Computed values

Al on Hf's site next to N on O's site in HfO2 (Pca21) (charge +3, spin 1/2, on the O site with 3 Hf at a mean 2.10 Å, about C1 symmetry, nucleus: Hf with 7 O at 2.06 to 2.29 Å, 3.08 Å from the atom with the most spin) was studied in HSE06 (remark: the electron may be partly the host's own; the isotropic part lacks core polarization), where its isotropic ¹⁷⁷Hf hyperfine coupling a equals 20.4 MHz and its axial ¹⁷⁷Hf hyperfine coupling b (A∥ = a + 2b) equals 2.83 MHz.